1. orthorhombic CuMnCa₃O₅ in Imm2, #44: AM05 density of states within about 0.4 eV of the Fermi energy 0.193 states/eV per atom, spin polarization near the Fermi level -18.46 %, maximum local spin moment 3.050 μ_B
2. orthorhombic Pt₄FeMnTi₂ in Cmmm, #65: r²SCAN density of states within about 0.4 eV of the Fermi energy 0.621 states/eV per atom, spin polarization near the Fermi level -39.83 %, highest Γ-point phonon frequency of the simulation cell 289.7 1/cm, maximum local spin moment 3.934 μ_B, mixing enthalpy with respect to I4/mmm TiFePt₂ and I4/mmm TiMnPt₂ 5.794 meV per atom